According to DD-r2SCAN, a substitutional B impurity at the Si site neighboring a C vacancy in 4H-silicon carbide (ground-state structure at each charge state q) (remark: not checked against measurements) has a relaxation volume for q = +1, E_F at the VBM of -6.4 Å3, a relaxation volume of the defect with charge +1, electron chemical potential at the CBM of -5.9 Å3, a gradient of formation energy against tensile biaxial strain, (001) plane, charge +1, p-type limit (E_F at VBM) of 282 meV/% and a dE^f/dε under [100] uniaxial tension, charge state +1, E_F = E_V of 112 meV/%. According to DD-r2SCAN, a N substitutional neighboring an O interstitial defect in diamond cubic silicon (ground-state structure at each charge state q) has a relaxation volume for q = -1, E_F at the VBM of -9.9 Å3, a relaxation volume of the defect with charge -1, electron chemical potential at the CBM of -7.2 Å3, a minimum dE_f/dε over defect orientations for biaxial tensile strain in the (001) plane, q = -1, E_F at the VBM of 71 meV/%, a maximum dE_f/dε over defect orientations for biaxial tensile strain in the (001) plane, q = -1, E_F at the VBM of 88 meV/%, a dE_f/dε for uniaxial stress ∥ [110] (ε > 0 in tension, q = -1, E_F = E_VBM, min. over orientations) of -95 meV/% and a max. dE_f/dε over orientations (uniaxial stress ∥ [110], tensile ε > 0, q = -1, E_F = E_VBM) of 163 meV/%. According to HSE, a substitutional N impurity at the O site in polar orthorhombic hafnium oxide in Pca21 (ground-state structure at each charge state q) (remark: not checked against measurements) has a relaxation volume for q = -1, E_F at the VBM of 2.7 Å3, a relaxation volume of the defect with charge -1, electron chemical potential at the CBM of 1.3 Å3, a gradient of formation energy against tensile biaxial strain, (001) plane, charge -1, p-type limit (E_F at VBM) of -33 meV/% and a dE^f/dε under [100] uniaxial tension, charge state -1, E_F = E_V of 15 meV/%. At the HSEsol level, a substitutional Mg impurity at the Ga site neighboring a H interstitial defect in monoclinic gallium oxide (ground-state structure at each charge state q) (remark: not checked against measurements) shows a relaxation volume in charge state 0 of 4.1 Å3, a dE_f/dε for biaxial strain in the (001) plane, tension positive, q = 0 of -91 meV/% and a strain coefficient of the formation energy for uniaxial stress along [100], tension positive, charge state q = 0 of -45 meV/%. At the DD-r2SCAN level, As on N's site in wurtzite AlN in P63mc (in its lowest form at each charge) (remark: the spin is unsure; not checked against measurements) shows a relaxation volume for q = +2, E_F at the VBM of 15.8 Å3, a relaxation volume of the defect with charge +2, electron chemical potential at the CBM of 29.8 Å3, a gradient of formation energy against tensile biaxial strain, (001) plane, charge +2, p-type limit (E_F at VBM) of -197 meV/%, a dE_f/dε for uniaxial stress ∥ [100] (ε > 0 in tension, q = +2, E_F = E_VBM, min. over orientations) of -95 meV/% and a max. dE_f/dε over orientations (uniaxial stress ∥ [100], tensile ε > 0, q = +2, E_F = E_VBM) of -20 meV/%. At the HSE level, a native O interstitial neighboring a native O interstitial in alpha-alumina in R-3c (ground-state structure at each charge state q) (remark: not checked against measurements) shows a relaxation volume for q = +2, E_F at the VBM of 23.1 Å3 and a relaxation volume of the defect with charge +2, electron chemical potential at the CBM of 39.5 Å3. According to r²SCAN, As on N's site in wurtzite GaN in P63mc (in its lowest form at each charge) (remark: not checked against measurements) has a relaxation volume for q = +1, E_F at the VBM of 17.3 Å3, a relaxation volume of the defect with charge +1, electron chemical potential at the CBM of 23.0 Å3, a gradient of formation energy against tensile biaxial strain, (001) plane, charge +1, p-type limit (E_F at VBM) of -308 meV/%, a dE_f/dε for uniaxial stress ∥ [100] (ε > 0 in tension, q = +1, E_F = E_VBM, min. over orientations) of -125 meV/% and a max. dE_f/dε over orientations (uniaxial stress ∥ [100], tensile ε > 0, q = +1, E_F = E_VBM) of -62 meV/%. At the r²SCAN level, a substitutional N impurity at the O site neighboring a substitutional W impurity at the In site in IGZO in P2/m (cation-ordered structure, lowest-energy configuration for each charge state) (remark: not checked against measurements) shows a relaxation volume for q = +1, E_F at the VBM of 0.6 Å3 and a relaxation volume of the defect with charge +1, electron chemical potential at the CBM of 3.8 Å3. According to HSE, N on C's site next to interstitial C in C in Fd-3m (in its lowest form at each charge) has a relaxation volume for q = +1, E_F at the VBM of 9.6 Å3, a relaxation volume of the defect with charge +1, electron chemical potential at the CBM of 10.5 Å3, a minimum dE_f/dε over defect orientations for biaxial tensile strain in the (001) plane, q = +1, E_F at the VBM of -742 meV/%, a maximum dE_f/dε over defect orientations for biaxial tensile strain in the (001) plane, q = +1, E_F at the VBM of -154 meV/%, a dE_f/dε for uniaxial stress ∥ [110] (ε > 0 in tension, q = +1, E_F = E_VBM, min. over orientations) of -368 meV/% and a max. dE_f/dε over orientations (uniaxial stress ∥ [110], tensile ε > 0, q = +1, E_F = E_VBM) of -60 meV/%. At the DD-r2SCAN level, a Si antisite on the N site neighboring an O interstitial defect in β-silicon nitride in P63/m (ground-state structure at each charge state q) (remark: not checked against measurements) shows a relaxation volume for q = -3, E_F at the VBM of 10.3 Å3, a relaxation volume of the defect with charge -3, electron chemical potential at the CBM of 3.5 Å3, a gradient of formation energy against tensile biaxial strain, (001) plane, charge -3, p-type limit (E_F at VBM) of -158 meV/%, a dE_f/dε for uniaxial stress ∥ [100] (ε > 0 in tension, q = -3, E_F = E_VBM, min. over orientations) of -252 meV/% and a max. dE_f/dε over orientations (uniaxial stress ∥ [100], tensile ε > 0, q = -3, E_F = E_VBM) of 130 meV/%. According to r²SCAN, a substitutional Re impurity at the Al site in scandium trialuminide in Pm-3m has a relaxation volume in a 216-site supercell of -1.4 Å3, a separation between the defect atom and its nearest Al neighbour of 2.77 Å and a Bader charge of the Re defect atom of -3.36 e. At the HSE level, a Co interstitial defect in hexagonal lanthanum oxide in P-3m1 (at the lowest point of the migration energy curve) (remark: a rival form or path lies close; not checked against measurements) shows a relaxation volume in charge state 0 of 21.8 Å3.